DFT results

At the PBEsol level, monoclinic PtKCsC₂ (space group P2/c, No. 13) (2 + 2 superlattice) shows an E_f of 0.0 eV atom⁻¹.